First-principles data

Compound	System	Functional	Remark	⁹³Nb NQCC [MHz]
m-zirconium dioxide	Zr-site Nb, charge -1, spin 1, about C1 symmetry, nucleus: Nb with 7 O at 2.11 to 2.28 Å, part of the defect and with the most spin	r2SCAN on HSE06 geometries	not checked against measurements; the sign means little, as η is near 1	39.3